At the HSE06 on r2SCAN+rVV10 geometries level, Lu:ZrO2 in the antipolar Pbca phase, 6.25 cation% Lu, with compensating V_O on 1.56% of O sites (stress-free, one quasi-random Zr30Lu2O63 cell) (remark: not checked against measurements) shows a calculated E_gap (counting any defect levels) of 4.9 eV. According to r²SCAN, the Σ3 (112)[1-10] symmetric tilt grain boundary in fcc Au has a d_min(Au-Au) of 2.81 angstrom. At the ωB97X-D3(BJ) level, the gas-phase insertion pathway from SiCl(CH3)3 + SiCl2 to CH3Si(CH3)2SiCl3 shows a r(Si–Cl) of the reacting bond in the first reactant of 2.08 angstrom, a Mayer bond order of the reacting Si-Cl bond in the first reactant of 1.09 and a first reactant's Hirshfeld charge on silicon of 0.39 e. At the HSE level, a Si self-interstitial (Si(i)) in β-N4Si3 (in its lowest form at each charge) (remark: the spin is unsure; not checked against measurements) shows a lowest principal elastic dipole moment at charge 0 (positive sign: defect expands the lattice) of 0.2 eV, an intermediate eigenvalue of the elastic dipole tensor in charge state 0 (positive for lattice expansion) of 7.7 eV and a maximum eigenvalue of the elastic dipole tensor P_ij for q = 0 (positive = expansive) of 16.9 eV. At the DD-RSH-CAM level, Ag on Zr's site in ZrO2 (space group P42/nmc) shows a ZPL position for electron capture by a center of charge -2 of 3.92 eV, a Franck–Condon shift for electron capture at charge -2 of 1.45 eV, a ⟨ħω⟩ (e⁻ capture, initial q = -2) of 57 meV, a lower bound on the electron–phonon coupling strength (Huang–Rhys S) for electron capture at defect charge -2 of 25.6, a classical activation energy for non-radiative electron capture by a centre of charge -2 of 1.05 eV and an emission peak energy for radiative electron capture in charge state -2 of 2.47 eV. According to HSE, a Mn interstitial (Mn(i)) in Si (charge 0, spin 3/2, about C3v symmetry, nucleus: Si with 4 Si at 2.35 to 2.36 Å, 5.94 Å from the atom with the most spin, mean of 3 alike) has a spin-up minus spin-down electron count in the atom's Voronoi cell of -0.002 electrons, a l = 0 projected spin population in the atom's PAW sphere of -0.002 electrons and a p-orbital spin population in the atom's PAW sphere of 0.001 electrons. At the HSE06 + one-dimensional multiphonon theory level, Lu on Hf's site in monoclinic HfO2 (space group P21/c) (net spin 2 μB at charge +1 and 1 μB at charge 0) (remark: the same atoms are lower as another defect; the host also self-traps holes; from an extrapolated curve; near or past the s-wave limit, so it only shows fast capture; such values missed their lab check badly, and real capture can be far faster) shows a direct non-radiative multiphonon capture cross-section for holes at 300 K, defect initially in charge state 0 of 2.2e-16 cm², a direct non-radiative multiphonon capture cross-section for holes at 150 K, defect initially in charge state 0 of 3.8e-17 cm², a direct non-radiative multiphonon capture cross-section for holes at 450 K, defect initially in charge state 0 of 5.2e-16 cm², a nonradiative hole capture coefficient at 300 K, direct multiphonon emission, for a centre initially in charge state 0 of 1.5e-09 cm³/s and a local Arrhenius activation energy of the cross-section for capturing a hole at charge 0, near 300 K of 0.06 eV. According to r2SCAN with half a core hole, an O atom (neighbours Ga at 1.87 Å (which has 4 O), Zn at 1.98 Å (4 O), Zn at 1.99 Å (4 O), In at 2.54 Å (4 O); 3.35 Å from the defect) at an O vacancy (charge 0; the missing O was bonded to 2 In and 1 Ga; nearest metals Ga at 1.5 Å, In at 1.8 Å, In at 2.5 Å, Ga at 3.4 Å and Zn at 3.5 Å) in amorphous mixed oxide of indium, gallium and zinc in the atomic proportions 3:1:2 (remark: such values missed their lab check; a learned potential made the glass) has an O K-edge NEXAFS onset shift referenced to the same atom without the defect of -0.76 eV and an O K-edge NEXAFS centroid shift referenced to the same atom without the defect of 0.06 eV.